DFT results

When Mg vacancy in Mg3V2O8 (R-3m) is calculated with r2SCAN with HSE06 band edges (remark: further charges may be stable), the unpaired electrons (charge +2) is 0.00, the unpaired electrons (charge 0) is 0.00, the unpaired electrons (charge -1) is 1 and the unpaired electrons (charge -2) is 0.00.

We ran r2SCAN+rVV10 with HSE06 band edges on the point defect V_Zn in Zn₂MgTe₃ (Cc, monoclinic) (site 4a: 0.0 0.25 0.5) (remark: further charges may be stable) and found that its unpaired electrons (charge -1) is 1 and its unpaired electrons (charge -2) is 0.00.

When the point defect As_Ga in luzonite-type GaIn₃As₄ (P-43m, cubic) is calculated with r2SCAN+rVV10 with HSE06 band edges, the unpaired electrons (charge +2) is 0.00, the unpaired electrons (charge +1) is 1 and the unpaired electrons (charge 0) is 0.00.

We ran r2SCAN+rVV10 with HSE06 band edges on the point defect V_Ge in ZrGeTe₄ (Cmc2₁, orthorhombic) and found that its unpaired electrons (charge 0) is 0.00, its unpaired electrons (charge -1) is 1 and its unpaired electrons (charge -2) is 0.00.

We ran r2SCAN with HSE06 band edges on the point defect V_Ru in RuAsTe (P2₁/c, monoclinic) (remark: further charges may be stable) and found that its unpaired electrons (charge +1) is 1, its unpaired electrons (charge -1) is 1 and its unpaired electrons (charge -2) is 0.00.

When the point defect V_Zn in trirutile Ta₂ZnO₆ is calculated with r2SCAN with HSE06 band edges, the unpaired electrons (charge +3) is 1 and the unpaired electrons (charge -2) is 0.00.

When the point defect Al_Zn in ZnSr₂SbP (P2₁/m, monoclinic) is calculated with r2SCAN+rVV10 with HSE06 band edges, the unpaired electrons (charge +1) is 0.00 and the unpaired electrons (charge 0) is 1.

We ran r2SCAN with HSE06 band edges on the point defect Be_Si in chalcopyrite BeSiAs₂ (remark: further charges may be stable) and found that its unpaired electrons (charge 0) is 0.00, its unpaired electrons (charge -1) is 1 and its unpaired electrons (charge -2) is 0.00.